Computed values

According to LC-ωPBE, a Si dangling bond (backed by three Si, a centre of the Pb family) near the interface of SiO2 on strained Si0.75Ge0.25(110), lattice-matched in-plane to Si (0.9 Å into the Si0.75Ge0.25 from interface 1, total charge 0, reaction: Si• + H2S → Si-SH + H) (remark: one path at one site in one model; the bonds that change differ from those named; the released atom ends up bonded, not free; the products have a lower arrangement; not checked against measurements) has a final-state energy on the reaction path, measured from the unreacted neutral dangling bond and isolated H2S of 0.64 eV.